DFT results

Formula & Space group & Method & Remark & Mixing enthalpy with respect to Pm$\bar{3}$m Hf$_3$ZrO and Pm$\bar{3}$m Ti$_3$ZrO [meV/atom] \\
\hline
HfTi5Zr2O2 & I4/mmm & hybrid DFT (HSE06) & doubtful: it includes the strain energy of another functional's geometry & 13.89 \\